In3Te2 (space group P-3m1) | DFT (r2SCAN) | computed energy gap 0.0 eV
Ti$_{7}$TaN$_{8}$ (space group Fm$\bar{3}$m), dilute Br impurity | DFT (r2SCAN) | solution energy of Br on the N site 3.98 eV | heat of solution of bromine on the nitrogen sublattice at the solubility limit 5.40 eV | misfit volume of substitutional bromine on the nitrogen sublattice 15.6 Å^3
ErUN$_{2}$ (space group P4/mmm) | DFT (r2SCAN) | D$_{calc}$ 12.58 g/cm³ | signed distance to the hull of all other phases (positive above) 33 meV per atom | N(E$_{F}$) 0.37 per eV per atom
Ca$_{23}$NiGe$_{4}$O$_{32}$ (space group Cmmm) | hybrid DFT (HSE06) | D$_{calc}$ 3.61 g/cm³ | signed distance to the hull of all other phases (positive above) 82 meV per atom
Ru$_{2}$Ir$_{3}$ (010) surface (space group C2/c) | DFT (r2SCAN) | electron work function 5.2 eV
Sc$_{3}$SiTe$_{2}$ (01$\bar{1}$2) surface (space group P$\bar{3}$m1) | the study of adsorption in HSE06 (starting from r²SCAN's structures) | HSE06 adsorption energy of H -0.09 eV
Nb$_{14}$S$_{5}$ (space group Pnma) | r²SCAN+rVV10 | D$_{calc}$ 7.82 g/cm³ | signed distance to the hull of all other phases (positive above) -11 meV per atom | cohesive energy of the solid 6.48 eV per atom | N(E$_{F}$) 0.50 per eV per atom
CdSb$_{4}$Se$_{7}$ (space group P$\bar{3}$m1) | hybrid DFT (HSE06) | computed direct band gap 0.48 eV | computed energy gap including spin-orbit interaction 0.37 eV
In$_{24}$VSi$_{11}$S$_{36}$ (space group P1) | hybrid DFT (HSE06) | computed energy gap 1.2 eV
CoRu$_{3}$ (0001) surface (space group P6$_{3}$/mmc) | DFT (r2SCAN) | adsorption energy of H$_{2}$O calculated with the r²SCAN functional -0.48 eV | adsorption energy of NH$_{3}$ calculated with the r²SCAN functional -0.97 eV | H$_{2}$O adsorption energy minus NH$_{3}$ adsorption energy with the r2SCAN meta-GGA functional 0.491 eV
Ca$_{3}$HfSi$_{2}$O$_{9}$ (space group P2$_{1}$/c) | DFT (r2SCAN) | ΔH$_{f}$ -3.4 eV per atom
CsPt$_{2}$Te$_{3}$ (space group R$\bar{3}$m) | r²SCAN+rVV10 | computed direct band gap 0.76 eV
BaSn2P2 (space group P42mc) | r²SCAN+rVV10 | magnetic moment per atom 0.0 μB per atom
Zn$_{2}$InPN$_{4}$ (space group I$\bar{4}$) | HSE06 with spin-orbit coupling where it matters, over all directions | m$_{e}$* 0.29 m_0
ZrCl$_{3}$ (space group C2/m) | r²SCAN+rVV10 | bulk elastic modulus 21 GPa
YCo$_{2}$B$_{2}$ (space group I4/mmm) | RPA on RPBE's orbitals, for r²SCAN's lowest face | surface energy γ (RPA) 2.20 J/m2